DFT results

rev-vdW-DF2 run on ZrCp2Cl adsorbed on Si-terminated ZrSi2(021) (axes c < a < b) finished: nearest-neighbour Zr_ads–Si_surf distance = 2.70 angstrom, nearest-neighbour Cl_ads–Zr_surf distance = 2.79 angstrom, max. Zr-C bond length (adsorbate) = 2.57 angstrom, largest C-C bond length inside the adsorbate = 1.43 angstrom, Zr–Cl bond distance in the adsorbate = 2.50 angstrom